Calculated properties

When Y2MnSe4 (Fd-3m, No. 227) is calculated with MACE-MPA-0 (machine-learned potential), the E_form is -1.49 eV/atom.
We ran DFT (PBE) on Y2HfTiO7 (Cm) and found that its E_form is -3.34 eV/atom.
We ran DFT (PBEsol) on Ti4S7Te (R3m, No. 160) and found that its E_form is -1.25 eV/atom.
We ran DFT (PBEsol) on Lu2MnGeTe5 (P3m1, No. 156) (remark: doubtful: it includes the strain energy of another functional's geometry) and found that its E_form is -0.69 eV/atom.